First-principles data

crystal & space group & system & functional & result \\
\hline
monoclinic O8TiV4 & C2/m & lattice fixed to that of Al4TiO8 & HSE06 & largest atomic spin magnetic moment 1.637 μ_B \\
monoclinic Ca3PbS6Sn2 & C2/m & - & GGA-PBEsol & V/N 23 Å³/atom \\